First-principles data

S<sub>i</sub> diffusion in W in Pm-3n, #223 was studied in r2SCAN+rVV10 on rescaled r2SCAN geometries (remark: not checked against measurements), where its 3D migration energy barrier E<sub>m</sub> without zero-point correction equals 0.88 eV and its migration energy E<sub>m</sub> for three-dimensional diffusion including r2SCAN ZPE equals 0.85 eV.

Within r2SCAN + T-matrix and Boltzmann transport, a Sb-on-Zn substitution (Sb<sub>Zn</sub>) in wurtzite ZnO in P6<sub>3</sub>mc, #186 (defect charge +2, spin moment 1 μ<sub>B</sub>, 1×10²⁰ defects per cm³, 300 K, BTE-RTA, phonon-electron scattering not included) (remark: this method missed its lab check on dopants that give free carriers; the defect's scattering is probably a little low; leaves out scattering by the defect's spin or reorientation) is found to have a phonon frequency at 50% cumulative lattice thermal conductivity of 3.0 THz and a phonon MFP Λ at κ<sub>cum</sub>/κ<sub>L</sub> = 50% of 21 nm.

The reaction H2O(g) + H* → OH* + H2(g) (exchange with a surface group; the molecule's H atom bonds to the surface group's H atom, and the rest of the molecule stays on the surface) at a surface In atom on otherwise clean InN(10-10) (1.61 nm² cell) was studied in RPBE//r2SCAN+rVV10 (remark: not checked against measurements), where its activation energy from the adsorbed state equals 0.81 eV, its transition-state energy relative to the separated reactants equals 0.40 eV and its activation energy of the reverse reaction starting from the adsorbed products equals 0.48 eV.

A surface Cl atom (bonded to Hf of the adsorbate; accepting an H bond from O; level with the adsorbate-free surface's top heavy atom) beside the adsorbed product of the step O-H* + Hf(NEtMe)4 → O-Hf(NEtMe)3* + HNEtMe on chlorinated α-Al2O3(0001), with 5.1 terminal Cl and 5.1 bridging OH per nm² (coverage 0.73 per nm²) was studied in PBEsol ΔSCF on r2SCAN+rVV10 geometries (remark: its lab check passed, but had no case like this; the product may have lower forms), where its Cl 2p3/2 core-level binding energy (CLBE, from the surface's pre-adsorption vacuum level, aligned to one measured peak) equals 205.09 eV.

Within PBEsol (partly with r2SCAN force constants) + T-matrix and Boltzmann transport, interstitial Fe (Fe<sub>i</sub>) in AlSb in F-43m, #216 (charge state 0, 2 unpaired spins, defect concentration 1e20 cm⁻³) (remark: the same calculation in r2SCAN missed its lab check; leaves out scattering by the defect's spin or reorientation) is found to have a suppression of the phonon thermal conductivity at 300 K of 39 % and a 1/κ<sub>defective</sub> − 1/κ<sub>pristine</sub> at 300 K of 16 m K/kW.

gaseous CoF2(NH2) (name: amidodifluorocobalt) was studied in G0W0@ωB97X-D3(BJ)//ωB97X-D3(BJ) (remark: not checked against measurements), where its binding energy of occupied level 19 counted down from the HOMO, degenerate levels counted once equals 17.2 eV, its binding energy of occupied level 20 counted down from the HOMO, degenerate levels counted once equals 17.5 eV, its binding energy of occupied level 21 counted down from the HOMO, degenerate levels counted once equals 17.8 eV, its binding energy of occupied level 22 counted down from the HOMO, degenerate levels counted once equals 18.1 eV, its binding energy of occupied level 23 counted down from the HOMO, degenerate levels counted once equals 27.3 eV and its binding energy of occupied level 24 counted down from the HOMO, degenerate levels counted once equals 28.2 eV.

Within r2SCAN with HSE06 band edges, a Cu-on-Zr substitution (Cu<sub>Zr</sub>) in ordered Hf<sub>0.5</sub>Zr<sub>0.5</sub>O<sub>2</sub> in Cmmm, #65 (remark: such peaks were too low in GaN; this method missed its lab check on levels) is found to have an emission maximum assuming radiative electron capture by a center of charge -1 of 2.49 eV.

Within r2SCAN, a Sn-on-Hf substitution adjacent to an Y-on-Hf substitution (Sn<sub>Hf</sub>–Y<sub>Hf</sub>) in baddeleyite-type HfO<sub>2</sub> (most stable geometry for each charge state) (remark: not checked against measurements) is found to have a relaxation volume in charge state -1 with the Fermi level at the valence band maximum of 8.8 Å3, a relaxation volume in charge state -1 with the Fermi level at the conduction band minimum of 8.0 Å3, a gradient of formation energy against tensile biaxial strain, (001) plane, charge -1, p-type limit (E<sub>F</sub> at VBM) of -126 meV/% and a strain derivative of the defect formation energy under uniaxial tension along [100], charge state -1, Fermi level at the VBM of -87 meV/%.

The etch step (*N)2(*NH)Si(CF3) + HF(g) → (*N)2(*NH)SiF + CHF3(g) (HF replacing CF3) on β-Si<sub>3</sub>N<sub>4</sub>(0001) with NH<sub>2</sub> and NH coverages of 6.0 and 6.0 nm⁻² (1.50 nm² slab model) was studied in r2SCAN+rVV10, where its highest occupied energy level of the slab relative to vacuum after the reaction step and removal of any gaseous product equals -4.42 eV, its vacuum-aligned lowest unoccupied level of the product slab, free of gaseous products equals -0.57 eV and its change in supercell dipole along the outward surface normal, from the pre-reaction surface to the post-reaction surface free of gaseous products equals 0.17 e Å.

Within ωB97M-V//r2SCAN+rVV10, the reaction N-H* + N-Ta(NH2)4* → (N)2Ta(NH2)3* + NH3 (condensation; following N-H* + TaCl5 → N-TaCl4* + HCl and then N-TaCl4* + NH3 → N-TaCl3(NH2)* + HCl and then N-TaCl3(NH2)* + NH3 → N-TaCl2(NH2)2* + HCl and then N-TaCl2(NH2)2* + NH3 → N-TaCl(NH2)3* + HCl and then N-TaCl(NH2)3* + NH3 → N-Ta(NH2)4* + HCl; the grafted Ta is bonded to one N of the surface) on AlN(10-10), with one NH2 on each top Al and one H on each top N (0.93 nm² cell) (remark: not checked against measurements; a surface group had already gained or lost an atom, unlike in the equation; the initial surface has a lower form; the starting fragment isn't quite the equation's) is found to have a reaction energy ΔE<sub>r</sub> to the isolated products of 1.02 eV, a reaction energy to the separated products at the best site found of 0.11 eV and a pre-desorption reaction energy (to adsorbed products) of -0.05 eV.

Within r2SCAN ΔSCF on r2SCAN+rVV10 geometries, an N atom (in C12H31MoN4, which has no bond to the surface; bonded to C and Mo; one of 2 alike) of reacted Mo(NtBu)2(NMe2)2 (turned into C12H31MoN4 (with H from the slab, with no bond to the surface)) on Ru(0001), with a full layer of H in fcc hollows (coverage 0.63 per nm²) (remark: not checked against measurements; other products may be lower; a charge-transfer final state, so the main line may lie higher) is found to have a core-level N 1s binding-energy shift (relative to N bonded to C and Mo in gaseous Mo(NtBu)2(NMe2)2, after adding the adsorbate-free surface's work function) of 0.58 eV and a final-state (screening) part of the N 1s shift (relative to N bonded to C and Mo in gaseous Mo(NtBu)2(NMe2)2, after adding the adsorbate-free surface's work function) of -1.82 eV.

Be on Si's site next to Ti on Si's site in 4H-SiC in P63mc (on the hexagonal site of Si and the quasi-cubic site of Si, net spin 2 μB at charge 0 and 1 μB at charge -1) was studied in HSE06 (remark: the spin is unsure), where its acceptor ionization energy (−1/0) equals 0.42 eV and its E<sub>CBM</sub> - E(−1/0) equals 2.72 eV.